1. junction between InAs and In$_{0.6875}$Ga$_{0.3125}$As$_{0.6875}$Sb$_{0.3125}$, strained to InAs (001): HSE06 with spin–orbit coupling conduction-band edge of In$_{0.6875}$Ga$_{0.3125}$As$_{0.6875}$Sb$_{0.3125}$ above that of InAs 0.165 eV, valence-band edge of InAs above that of In$_{0.6875}$Ga$_{0.3125}$As$_{0.6875}$Sb$_{0.3125}$ -0.285 eV, calculated bandgap of InAs 0.300 eV, calculated bandgap of In$_{0.6875}$Ga$_{0.3125}$As$_{0.6875}$Sb$_{0.3125}$ 0.180 eV
2. MoO$_{2}$($\bar{1}$01) with a CuPd(110) overlayer: r2SCAN+rVV10 interfacial work of separation 1.33 J m⁻², min(W$_{sep}$, 2γ_metal) 1.33 J m⁻², angle of contact 109 degrees, vertical distance across the interface 1.66 angstrom
3. P6/mmm TaB2(10-12) on Pa-3 MgSe2(100): r2SCAN+rVV10 with HSE06 band edges (remark: this method failed a lab check: a barrier's change between two metals on one substrate) Schottky barrier Φ$_{n}$ 1.11 eV, Schottky barrier Φ$_{p}$ 1.56 eV
4. P3121 BeF2(10-10) on Pnma Ca2SiO4(100): r2SCAN+rVV10 with HSE06 band edges valence-band edge of BeF$_{2}$ above that of Ca$_{2}$SiO$_{4}$ -4.65 eV, conduction-band edge of BeF$_{2}$ above that of Ca$_{2}$SiO$_{4}$ 0.49 eV
5. cubic InP(110) on a cubic CdS(110) substrate: r2SCAN+rVV10 interfacial work of separation 1.40 J m⁻², d$_{min}$ across the interface 2.52 angstrom, dipole-induced energy shift at the interface -0.20 eV
6. tetragonal BaTe$_{3}$(001) on an antiferroelectric PbZrO$_{3}$(001) substrate: r2SCAN+rVV10 interfacial work of separation 0.44 J m⁻², minimum atom–atom distance between film and substrate 2.62 angstrom, dipole-induced potential shift at the interface 0.54 eV
7. Ni$_{3}$Si/ZnTe(001) Schottky contact: r2SCAN γ$_{int}$ 1.61 J m⁻²
8. Fd-3m Bi2Ir2O7(100) on Pbca HfO2(010): r2SCAN+rVV10 minimum atom–atom distance between film and substrate 2.02 angstrom, dipole-induced potential shift at the interface -1.49 eV